[ωB97M-V/SMD//B3LYP-D4] aqueous cleavage of the Si-H bond of SiH(NH2)2-H (a cluster model of hydrogen-rich nitride or polysilazane) by HF, explicit solvation by 3 further H2O, 1 mol dm⁻³ etchant, by an associative mechanism (remark: this method missed its lab check; probably overstates the barrier, as another protonated group would leave first): gas-phase electronic contribution to the activation free energy at 25 °C = 125.9 kJ mol⁻¹, implicit-solvent correction to the activation free energy at 25 °C = -28.5 kJ mol⁻¹, zero-point correction to the Gibbs free energy barrier at 25 °C = -15.2 kJ mol⁻¹, thermal contribution to the activation enthalpy (excluding zero-point energy) at 25 °C = -0.7 kJ mol⁻¹, entropic contribution (−TΔS‡) to the Gibbs free energy of activation at 25 °C = 1.7 kJ mol⁻¹
[LDA] tetragonal (P42/nmc) HfO2 with Sc on 6.25% of the cation sites and H on 3.12% of the anion sites, stress-free, one quasi-random Hf30Sc2O62H2 cell (remark: not checked against measurements): calculated E_gap (counting any defect levels) = 4.12 eV
[DD-r²SCAN] Si, In–Ni defect pair (In_{Si}–Ni_{i}), total spin moment of 0 μB in the +1 charge state and 1 μB in the 0 charge state: generalized coordinate change ΔQ, charge states +1/0 = 1.07 amu^½ Å, max. atomic displacement, +1/0 = 0.06 Å
[transition-state theory on r²SCAN+rVV10] single sodium adatom on a bare MgO(100) surface (remark: this method missed its lab check on barriers): k_hop per path along the easiest direction (T = 25 °C) = 1.5e+10 s⁻¹, k_hop per path along the easiest direction (T = 100 °C) = 4.9e+10 s⁻¹, k_hop per path along the easiest direction (T = 250 °C) = 1.9e+11 s⁻¹
[binary-encounter-Bethe (BEB) theory on G0W0 levels//ωB97X-D3(BJ)] gaseous AlCl3(OH2), name: aquatrichloroaluminium (remark: this method missed its lab check): σ_max (total electron-impact ionization) = 15.2 Å²
[r²SCAN ΔSCF] amorphous In-Ga-Zn oxide (In:Ga:Zn = 1:2:1), O atom (of a hydroxyl; neighbours Ga at 1.88 Å (which has 4 O), Zn at 2.07 Å (4 O); H at 0.969 Å; 0.97 Å from the defect) at interstitial H (charge -1; as a hydroxyl; nearest metals Ga at 2.4 Å, Zn at 2.6 Å, In at 3.0 Å, Ga at 3.1 Å and Ga at 3.5 Å) (remark: a learned potential made the glass; it may ionize in a larger cell; metals trap two of the electrons, and in HSE06 such forms are almost never as stable as charge +1; without the cell's charged background, about 0.2 eV higher per unit of positive charge): O 1s core-level binding energy shift relative to the O average in the defect-free film = 1.83 eV
[optB88-vdW//rev-vdW-DF2] the reaction TiF4* + Si* → TiF3* + SiF* on Si/Ti-terminated C54-TiSi2(131) (axes a < b < c) (remark: the same calculation in rev-vdW-DF2 missed its lab check): ΔE‡ from the separately adsorbed reactants = 0.97 eV
[PBEsol + defect scattering theory] Pt2Al3 in P-3m1, interstitial O next to a vacancy of Al, vacancy on the 2d Al site (remark: not checked against measurements; only metastable, as the same atoms are lower as a pair): average residual resistivity per at.% over crystal directions, dilute limit = 30.6 μΩ cm per at.%
[transition-state theory on HSE06-D3(BJ)//r²SCAN+rVV10] otherwise clean GaAs(001)-β2(2×4) surface, reaction SiH3* → SiH2* + H* (decomposition of an adsorbed fragment; the group's H moves to a surface As atom that is three or more bonds from its site, and its Si atom bonds to a surface Ga atom that is two bonds from its site) at a threefold atom at the trench's edge and the dimer atom that it bears (Ga-SiH3 and As-H), 2.55 nm² surface cell (remark: r2SCAN+rVV10 missed its lab check on barriers): lg(k/s⁻¹) at 400 °C = -0.6, lg(k/s⁻¹) at 550 °C = 1.7, lg(k/s⁻¹) at 700 °C = 3.4
[r²SCAN] W in fcc Cu (at the Σ7 (321)[-111] STGB), taking the place of copper atoms, 1.05 solute atoms per square nanometre: nearest-neighbor W-Cu distance (shortest) = 2.53 Å, Bader charge on the tungsten solute = 0.63 e, normal expansion relative to the clean grain boundary = 0.00 Å
[r²SCAN+rVV10] pristine surface of amorphous Al2O3, F atom (bonded to W; one of 4 alike) of intact adsorbed WF6, adsorbate coverage of 0.90 per nm² (remark: one small patch, and a learned potential made the glass; partly dissociated, with a bond stretched by over 18%; at best metastable, as a reacted form is lower): F-W bond distance = 1.85 Å, z − z(top heavy atom of the adsorbate-free surface) = 1.9 Å
[r²SCAN ΔSCF on r²SCAN+rVV10 geometries] pristine (010) facet of β-phase Ga2O3, Zr atom (in Cl3Zr; bonded to 3 Cl, and to 3 O of the surface) of reacted ZrCl4 (split into Cl3Zr (on Ga and O) and Cl (on Ga)), adsorbate coverage of 0.73 per nm² (remark: its lab check passed, but had no case like this; the surface is metastable, as it has a lower form; its calibration, in a metal, may not carry over; other products may be lower; less sure for a transition metal in a compound): Zr 3d5/2 binding energy (referenced to the vacuum level of the adsorbate-free surface, calibrated to one measured line) = 187.50 eV
[transition-state theory on PBEsol with r²SCAN+rVV10's prefactor] Mo/Au(111) (single adatom, 3% biaxial compression) (remark: not checked against measurements; the adatom is metastable, as it's lower once it enters or rearranges the surface; only a scale, as the barrier is under 3 kT): k_hop per path along the easiest direction (T = 25 °C) = 2.7e+11 s⁻¹, k_hop per path along the easiest direction (T = 100 °C) = 4e+11 s⁻¹, k_hop per path along the easiest direction (T = 250 °C) = 6.1e+11 s⁻¹, k_hop per path along the easiest direction (T = 400 °C) = 7.7e+11 s⁻¹
[HSE06] 4H-SiC in P63mc, C–Cl defect pair (C_{Si}–Cl_{C}), lowest-energy configuration for each charge state (remark: not checked against measurements): relaxation volume for q = +1, EF at the VBM = 1.3 Å³, relaxation volume ΔV_rel of the +1 charge state, Fermi energy at the conduction band edge = 1.7 Å³, slope of defect formation energy vs. (001) biaxial tensile strain, charge state +1, Fermi level at VBM = -129 meV/%, strain sensitivity of the defect formation energy under [100] uniaxial tensile stress, signed minimum over orientations (q = +1, Fermi level at VBM) = -96 meV/%, maximum strain derivative of the defect formation energy over orientations, uniaxial tension along [100], charge state +1, Fermi level at the VBM = 39 meV/%
[DD-RSH-CAM] Aurivillius-phase SrBi2Ta2O9 in Cmc21, Au interstitial defect (remark: a further charge may be stable; a lower state may be missing; this method missed its lab check): highest thermodynamically stable charge state = 5 e, minimum stable charge q_min = -1 e
[G0W0@ωB97X-D3(BJ)//ωB97X-D3(BJ)] gaseous RuF2Cl, name: chlorodifluororuthenium (remark: not checked against measurements): ionisation energy of occupied level 7, counted from the highest, degenerate levels grouped = 12.7 eV, ionisation energy of occupied level 8, counted from the highest, degenerate levels grouped = 12.9 eV, ionisation energy of occupied level 9, counted from the highest, degenerate levels grouped = 13.5 eV, ionisation energy of occupied level 10, counted from the highest, degenerate levels grouped = 13.7 eV, ionisation energy of occupied level 11, counted from the highest, degenerate levels grouped = 14.5 eV, ionisation energy of occupied level 12, counted from the highest, degenerate levels grouped = 14.6 eV
[rev-vdW-DF2] elementary step O2* → 2O* on Rh(211) in the presence of 2.8 CH2CHCH2* per nm², surface cell area 1.07 nm² (remark: not checked against measurements; the layer rearranges into a higher form than its reference, and a lower one may exist): ΔE of reaction with adsorbates at infinite separation = -2.07 eV
[HISS] Se1 Zn1, Zn-site Pb, total spin moment of 0 μB in the +2 charge state and 1 μB in the +1 charge state (remark: such values missed their lab check): vertical emission energy for radiative electron capture at charge state +2 = 1.71 eV, Franck-Condon photoionization energy for electron release from charge +1 = 2.63 eV, vertical emission energy for radiative capture of a hole by the defect in charge state +1 = 0.23 eV, vertical absorption energy for exciting a valence band electron to the defect at charge +2 = 1.15 eV
[TASK on r²SCAN geometries] AlAs (F-43m) with Te replacing 1.56% of the As atoms (3.4×10²⁰ cm⁻³), neutral dopants on a regular lattice, r2SCAN cell of the dopant-free crystal, SOC off (remark: not checked against measurements): height of the Fermi level above the conduction band bottom = 0.223 eV
[LAK on r²SCAN geometries] amorphous In-Ga-Zn oxide (In:Ga:Zn = 1:3:2), H atom (neighbours Ga at 1.58 Å (which has 4 O), Zn at 2.08 Å (4 O); nearest O at 2.70 and 2.70 Å) at an O vacancy with one H 3.6 Å away (charge -1; as H on metal; the missing O was bonded to 1 Ga and 3 Zn; the metals nearest to the vacant site are Zn at 1.2 Å, Ga at 1.6 Å, Zn at 2.4 Å, Ga at 3.0 Å and Ga at 3.5 Å) (remark: such values missed their lab check, which had only other elements; a learned potential made the glass; metals trap two of the electrons, and in HSE06 such forms are almost never as stable as charge +1): C_Q (e²qQ/h) of ²H = 0.081 MHz, ηQ = 0.09
[DD-PBE0 on HSE06 geometries] ordered Hf0.5Zr0.5O2 in Pc, Mg–W defect pair (Mg_{Hf}–W_{Hf}), polar orthorhombic phase, Hf and Zr in alternate (001) planes, charge +1, spin 1/2, about C1 symmetry, nucleus: W with 7 O at 1.77 to 2.27 Å, part of the defect, 3.77 Å from the atom with the most spin (remark: transition-metal guests' couplings missed their lab check; the PAW potential made test molecules' isotropic parts too large; the isotropic part lacks core polarization): ¹⁸³W isotropic hyperfine coupling constant = -0.71 MHz
[rev-vdW-DF2 on r²SCAN+rVV10 geometries] amorphous silicon oxycarbide with 9% C and no H (modelled as Si42C10O64), reaction Si-C + HCl → Si-Cl + H-C of one molecule with one Si-C bond, at one 1.88 Å bond picked for a low transition state, with the attacked Si bonded to 2 O and 2 C, and the leaving C to 4 Si at angles of 87°, 109° and 139° to the bond (remark: the same calculation in r2SCAN+rVV10 missed its lab check on reaction energies; the glass is a bond-switching model): net reaction energy E_rxn (reference: molecule in vacuum and empty glass matrix, negative values favorable) = 0.78 eV
[harmonic transition-state theory on rev-vdW-DF2] dissociation of adsorbed AlH(CH3)2 into adsorbed Al(CH3)2 and H on CH3-precovered Al/Co-terminated CoAl(110) (6.6 CH3/nm²), surface cell area 0.91 nm² (remark: this method missed its lab check on clean surfaces' barriers): log10(reaction probability per collision from the gas) at 300 °C, site blocking by the layer ignored = 0.0
[HSE06 on r²SCAN geometries] a-Ga-Zn-O (cation ratio Ga:Zn = 1:5), O atom (bonded to 1 Ga and 2 Zn; 1.74 Å from the defect) at interstitial H (charge -1; as a hydroxyl; nearest metals Zn at 2.3 Å, Zn at 2.3 Å, Zn at 2.4 Å, Zn at 2.6 Å and Zn at 2.9 Å) (remark: such values missed their lab check; a learned potential made the glass; it may ionize in a larger cell; metals trap two of the electrons, and in HSE06 such forms are almost never as stable as charge +1; includes a lasting rearrangement of the glass): NQCC C_Q for ¹⁷O = 4.37 MHz
[r²SCAN] Ge substituting for Al at the Σ5 (310)[001] symmetric tilt grain boundary in CsCl-type RhAl, one solute atom per 0.84 nm² (remark: not checked against measurements): ΔW_sep per solute atom (Rice-Wang), solute at the most stable site of either fracture surface, negative for embrittlement = -0.96 eV, change in work of separation per unit area (solute at its most stable site on either fracture surface) = -0.18 J/m2, energy to transfer the solute from a substitutional site in bulk RhAl to its most stable site on either fracture surface = -1.70 eV
[HSE06] diamond (C), substitutional Nb, total spin moment of 0 μB in the +1 charge state and 1 μB in the 0 charge state (remark: such values missed their lab check): E_rel (q = +1, from the q = 0 geometry) = 0.59 eV, dimensionless Huang–Rhys coupling constant S for the defect relaxing in charge state +1 from its charge 0 geometry = 16, energy of the effective phonon mode at charge +1, 1D configuration coordinate for the +1/0 transition = 37 meV, E_rel (q = 0, from the q = +1 geometry) = 0.77 eV, dimensionless Huang–Rhys coupling constant S for the defect relaxing in charge state 0 from its charge +1 geometry = 30, energy of the effective phonon mode at charge 0, 1D configuration coordinate for the +1/0 transition = 25 meV
[LAK on r²SCAN geometries] amorphous In-Ga-Zn oxide (In:Ga:Zn = 2:1:1), O atom (bonded to 3 In and 1 Zn; 3.01 Å from the defect) at interstitial H (charge -1; as H on metal; nearest metals In at 1.8 Å, In at 1.9 Å, Zn at 2.7 Å, Zn at 3.0 Å and In at 3.2 Å) (remark: such values missed their lab check; a learned potential made the glass; usually not the lowest form at this charge): NQCC C_Q for ¹⁷O = -2.45 MHz
[HSE06 ΔSCF on r²SCAN+rVV10 geometries] hydroxylated wz-ZnO(0001) (5.6 μ-OH nm⁻²), O atom (in C5H14NOSn; bonded to H and Sn, and to Zn of the surface; donating an H bond to O) of the adsorbed product of the step O-Sn(iPr)(NMe2)2* + H2O → O-Sn(iPr)(NMe2)(OH)* + HNMe2 (earlier: Sn(iPr)(NMe2)3 binds at O-H and loses NMe2 as HNMe2), adsorbate coverage of 0.92 per nm² (remark: its lab check passed, but had no case like this; the slab has an unscreened polarization field; the slab's own field lowers the top's lines by roughly 0.2 eV against the substrate's; the product may have lower forms): O 1s binding energy (referenced to the vacuum level of the adsorbate-free surface, calibrated to one measured line) = 534.40 eV, O 1s BE shift from the substrate signal = 1.29 eV
[HSE06] an O vacancy near the interface of Al2O3 on Ge(001), 0.4 Å into the amorphous Al2O3 from interface 1, the upper (001) face of Ge against Al2O3, at a site bonded to 1 Al + 2 Ge (remark: one site in one model; shallow levels aren't counted): stable charge state throughout the Ge band gap = 0.00 e
[PBEsol on HSE06 geometries] zinc-blende Si0.5Ge0.5 in F-43m, Cr interstitial defect, an ordered alloy, charge +1, spin 5/2, about Td symmetry, nucleus: Cr with 4 Si at 2.51 Å and 6 Ge at 2.81 to 2.82 Å, part of the defect and with the most spin (remark: not checked against measurements): ⁵³Cr quadrupolar coupling constant CQ = 0.00 MHz
[HSE06-D3(BJ)//r²SCAN+rVV10] α-cristobalite SiO2(101) surface with 4.9 single silanol groups/nm², reaction O-SiH3* + MeNH2 → O-SiH2(NHMe)* + H2 (co-reactant's ligand exchange; following O-H* + SiH3(NiPr2) → O-SiH3* + HNiPr2; the grafted Si is bonded to one O of the surface), 1.63 nm² supercell: calculated HOMO–LUMO gap of the thin slab before reaction (including surface states) = 7.51 eV, E_HOMO (slab, vs. vacuum, before reaction) = -8.86 eV, pre-reaction slab LUMO (vs. vacuum) = -1.35 eV, calculated band gap Eg of the thin slab with surface states at the transition-state geometry = 5.82 eV, calculated band gap of the thin slab after the reaction step (surface states included, any gas-phase product removed) = 6.22 eV, vacuum-aligned highest occupied eigenvalue of the slab in the final state without any gas-phase product = -7.33 eV
[CCSD(T)//ωB97X-D3(BJ)] Co(CO)3⁻ + NO channel of dissociative attachment to Co(CO)3(NO) in the gas phase (remark: not checked against measurements; some of this molecule's thresholds have a large triples correction): thermochemical threshold at 0 K = 0.05 eV